211 MAX phase Nb2AlC, evaluated at temperature T = 600 K
functional: r²SCAN
remark: metallic, and in good metals electrons carry most of the heat; by r2SCAN, their part is 45 W/(m K) at 300 K; the lattice part leaves out scattering by electrons, so may be too high
a-axis lattice thermal conductivity: 21 W m⁻¹ K⁻¹
lattice thermal conductivity along [010]: 21 W m⁻¹ K⁻¹
LTC along the c-axis: 12 W m⁻¹ K⁻¹